Simulation summary

[vdW-DF2] Ge2Ru3Sc3Si(10-10) surface (P-62m), 6.0 Å film: density of states within about 0.2 eV of the Fermi level = 0.852 states/eV per atom
[r²SCAN] tantalum hafnium oxide Ta3HfO8 (Pmmm): formation energy = -3.05 eV/atom